Simulation summary

formula	space group	method	remark	result
C$_7$H$_6$S$_5$	P$\bar{1}$, No. 2	r²SCAN+rVV10	-	elastic constant (C45) -1.1 GPa; elastic constant (C46) 1.2 GPa; elastic constant (C56) -0.1 GPa
CaZrO$_3$	Cmcm, No. 63	DFT-r2SCAN	-	elastic constant (C44) 56.5 GPa; elastic constant (C55) 50.7 GPa; elastic constant (C66) 52.2 GPa
TiRuOsSi	F$\bar{4}$3m, No. 216	DFT-HSE06	-	calculated band gap 0.73 eV
YAl$_3$O$_6$	C2/c, No. 15	DFT-r2SCAN	-	mean electron mass 0.53 electron masses
Cr$_2$(PO$_4$)Br	P2$_1$/c, No. 14	r²SCAN+U	-	net moment 0.00 μB per atom
Zn2GaAsO6	C2/c	DFT-r2SCAN	-	bulk over shear modulus 2.73; longitudinal sound speed 6.67 km/s; transverse sound speed 3.31 km/s; mean sound speed 3.71 km/s; Debye temperature 505 K; minimum lattice thermal conductivity 1.5 W/(m K)
CaHfNbIr2	I-4m2	DFT-r2SCAN	-	electrons per atom (filled shells, Hf 5d) 3.1; band centre from the Fermi level (filled shells, Hf 5d) -2.61 eV; electrons per atom (filled shells, Nb 4d) 4.3; band centre from the Fermi level (filled shells, Nb 4d) -2.46 eV; electrons per atom (filled shells, Ir 5d) 8.0; band centre from the Fermi level (filled shells, Ir 5d) -3.27 eV
BaPdRhO6	P312, no. 149	DFT-r2SCAN	-	energy above hull 95 meV/atom; cohesive energy 4.33 eV/atom; density 5.44 g/cm³
TlPdCl6	C2/m	r²SCAN+rVV10	-	energy above hull 60 meV/atom; cohesive energy 2.57 eV/atom; density 4.45 g/cm³; formation energy with spin-orbit coupling -0.729 eV/atom
C34H28Cl4Cu2N2O8	P-1	r²SCAN+rVV10	-	gap slope with pressure -99.0 meV/GPa; calculated gap slope with log volume 1.15 eV; calculated least direct gap slope with log volume 1.12 eV; hydrostatic bulk modulus 11.6 GPa
SrAu$_3$Ge	P4/nmm, No. 129	DFT-r2SCAN	-	mean Bader charge (Sr) 1.50 e; mean Bader charge (Au) -0.57 e; mean Bader charge (Ge) 0.21 e
La$_6$BiAs$_2$P$_3$	C2/m, No. 12	DFT-HSE06	-	calculated band gap 0.00 eV
Pd2NiGa	Fm-3m	DFT-r2SCAN	-	electrons per atom (filled shells, Pd 4d) 9.3; band centre from the Fermi level (filled shells, Pd 4d) -3.52 eV; electrons per atom (filled shells, Ni 3d) 8.9; band centre from the Fermi level (filled shells, Ni 3d) -1.18 eV; electrons per atom (filled shells, Ga 4s) 1.2; band centre from the Fermi level (filled shells, Ga 4s) -7.38 eV
Ta$_2$ZnAl$_3$	P6$_3$/mmc, No. 194	DFT-r2SCAN	-	interband ε2 (0.5 eV) 62; interband ε2 (0.75 eV) 47; interband ε2 (1 eV) 23; interband ε2 (1.25 eV) 20; interband ε2 (1.5 eV) 22; interband ε2 (2 eV) 22
BaIn$_2$O$_4$	Pnma, No. 62	DFT-r2SCAN	-	field gradient Vzz (Ba) -12.6 ×10²¹ V/m²; field gradient's asymmetry (Ba) 0.83; quadrupole coupling size (Ba) 71.9 MHz; highest NQR line (Ba) 39.9 MHz
Ba2PdAl2	R-3m	DFT-r2SCAN	-	states at the Fermi level 0.64 per eV per atom
CaTi$_4$Se$_8$	R$\bar{3}$m, No. 166	DFT-r2SCAN	-	bulk modulus 38 GPa
ThCr$_2$Ge$_2$	I4/mmm, No. 139	DFT-r2SCAN	-	states at Fermi level with spin-orbit coupling 0.32 per eV per atom
Zr2MnOs3	R-3m	DFT-r2SCAN	-	states at the Fermi level per eV per atom of its element (Zr 4d) 0.62; states at the Fermi level per eV per atom of its element (Mn 3d) 0.34; states at the Fermi level per eV per atom of its element (Os 5d) 0.68
V2Rh9Al	P4/mmm	DFT-r2SCAN	-	nearest neighbours (V–Rh) 2.59 Å; nearest neighbours (Rh–Rh) 2.65 Å; nearest neighbours (Rh–Al) 2.67 Å
La$_4$Ag$_3$Ga	P4/mmm, No. 123	DFT-r2SCAN	-	elastic constant (C11) 70.5 GPa; elastic constant (C12) 45.0 GPa; elastic constant (C13) 46.8 GPa; elastic constant (C33) 71.4 GPa; elastic constant (C44) 24.2 GPa; elastic constant (C66) 27.7 GPa
Na$_2$GeIr$_2$S$_6$	C2/m, No. 12	DFT-r2SCAN	-	quadrupole coupling size (Ge) 29.0 MHz; highest NQR line (Ge) 4.75 MHz
C$_{14}$H$_{18}$Cl$_2$N$_6$O$_6$	P$\bar{1}$, No. 2	DFT-HSE06	-	calculated least direct gap 4.41 eV; calculated band gap with spin-orbit coupling 4.38 eV
TlAg$_2$MnCl$_6$	P1, No. 1	r²SCAN+U+rVV10	-	band centre from the Fermi level (filled shells, Mn 3d) -3.29 eV; electrons per atom (filled shells, Cl 3p) 5.5; band centre from the Fermi level (filled shells, Cl 3p) -2.83 eV
Ca$_2$GaGe$_3$	Fmmm, No. 69	DFT-r2SCAN	-	states at the Fermi level 0.35 per eV per atom
B1 LuSe	-	DFT-r2SCAN	-	colour CIELAB (L*) 82; colour CIELAB (a*) 2; colour CIELAB (b*) 29; colour CIELAB (C*) 29
Tl2GeSe3	P-1	r²SCAN+rVV10	-	field gradient Vzz (Ge) -5.72 ×10²¹ V/m²; field gradient's asymmetry (Ge) 0.89; quadrupole coupling size (Ge) 27.1 MHz; highest NQR line (Ge) 4.22 MHz
CuCo4S8	F-43m	DFT-r2SCAN	metallic, and in good metals electrons carry most of the heat	bulk over shear modulus 3.02; longitudinal sound speed 5.25 km/s; transverse sound speed 2.51 km/s; mean sound speed 2.83 km/s; Debye temperature 335 K; minimum lattice thermal conductivity 0.91 W/(m K)
SrAg$_2$Zn$_2$	P4/nmm, No. 129	DFT-r2SCAN	-	permittivity at 633 nm (ε1) -18; permittivity at 633 nm (ε2) 12
CsCuTiSe$_3$	P2$_1$/m, No. 11	r²SCAN+rVV10 shifted to the HSE06 gap	-	refractive index at 589 nm (at 10° from a) 2.80; refractive index at 589 nm (along b) 3.49; refractive index at 589 nm (at 17° from c) 3.63
C18H42O2OsP2	P-1	r²SCAN+rVV10	-	mean Bader basin volume (Os) 22.9 Å³; mean Bader basin volume (H) 6.5 Å³; mean Bader basin volume (C) 9.3 Å³; mean Bader basin volume (P) 10.5 Å³; mean Bader basin volume (O) 18.4 Å³
La$_2$NiPdGe$_4$	Amm2, No. 38	DFT-r2SCAN	-	interband ε2 (3 eV) 13; interband ε2 (5 eV) 9.1